First-principles data

Within PBE+D3, the MgGeN2 (11-20) surface [P3m1] (4.8 Å film) is found to have an electron affinity of 4.2 eV.
Within HSE06@PBE, a sheet of WMoS2Se2 [Cm] (3 layers) (remark: doubtful) is found to have an electron affinity of 3.5 eV.
Within DFT-LDA, the 3R-LaCuO2 (11-20) surface (7.7 Å film) is found to have an electron affinity of 1.9 eV.
The (11-20) surface of CaAlAs [P3m1] (5.9 Å film) was studied in DFT (PBEsol), where its electron affinity equals 3.6 eV.
The (010) surface of BeZn2S2Te [Imm2] (7.8 Å film) was studied in r2SCAN meta-GGA, where its electron affinity equals 3.1 eV.
Within DFT (PBE), the ilmenite CdSnO3 (0001) surface (5.0 Å film) is found to have an electron affinity of 4.0 eV.
Within DFT (PBEsol), a neutral S-on-W antisite in a sheet of ordered Mo0.5W0.5S2 (36-atom cell) is found to have an electron affinity of 5.0 eV.
the monoclinic ZrO2 (001) surface (7.8 Å film) was studied in DFT-LDA, where its electron affinity equals 3.7 eV. In experiments on ZrO2 (phase not stated), the electron affinity is 2.07 eV.
Within DFT (PBE), the (100) surface of ScGaO3 [C2/m] (6.3 Å film) is found to have an electron affinity of 3.1 eV.
the TlBiSSe (100) surface [C2/m] (7.5 Å film) was studied in rev-vdW-DF2, where its electron affinity equals 3.6 eV.
A sheet of ordered In0.5Ga0.5Se [P6_3mc] (2 layers) was studied in DFT-LDA (remark: doubtful), where its electron affinity equals 5.1 eV.
The (11-20) surface of In5Sb4Bi [R3m] (9.3 Å film) was studied in DFT (PBEsol), where its electron affinity equals 3.8 eV.
Within DFT (PBEsol), a sheet of GeBi2Te4 [R-3m] (1 layer) is found to have an electron affinity of 4.3 eV.
Within DFT (PBEsol), the rock-salt GeTe (100) surface (6.0 Å film) is found to have an electron affinity of 3.5 eV. Measurements on GeTe (R3m) find an electron affinity of 4.2 eV (2e+20 carriers per cm³, from Al-Al2O3-GeTe junction, tunnelling).
Within DFT-LDA, a sheet of ZrTiSeS5 [Pm] (2 layers) (remark: doubtful) is found to have an electron affinity of 5.7 eV.
the ordered In0.5Ga0.5N (11-20) surface [R3m] (10.1 Å film) was studied in DFT (PBE), where its electron affinity equals 4.4 eV.
Within r2SCAN meta-GGA, the A-type Y2O3 (0001) surface (11.8 Å film) is found to have an electron affinity of 1.9 eV. In the lab, Y2O3 (Ia-3) shows an electron affinity of 1.84 eV.
A sheet of HfSnS2Se2 [Pm] (1 layer) was studied in HSE06 hybrid DFT (remark: doubtful), where its electron affinity equals 6.1 eV.
Within DFT (PBE), the CuPt-ordered In0.5Al0.5P (11-20) surface (6.1 Å film) is found to have an electron affinity of 4.8 eV.
A sheet of Ge2SSe [Pmc21] (1 layer) was studied in DFT-LDA, where its electron affinity equals 3.9 eV.
Within r2SCAN meta-GGA, the zinc-blende GaN (110) surface [F-43m] (6.4 Å film) is found to have an electron affinity of 4.0 eV. Experimentally, GaN (P63mc) has an electron affinity of 4.11 eV.
A sheet of CrOCl [Pmmn] (1 layer) was studied in HSEsol, where its electron affinity equals 4.3 eV.
the ordered Hf0.5Zr0.5O2 (001) surface [P2_1] (15.6 Å film) was studied in WC, where its electron affinity equals 0.8 eV.
A sheet of 3R-MoS2 [R3m] (4 layers) was studied in optB86b-vdW (remark: doubtful), where its electron affinity equals 4.6 eV. When MoS2 (P63/mmc) is measured, the electron affinity is 4 eV.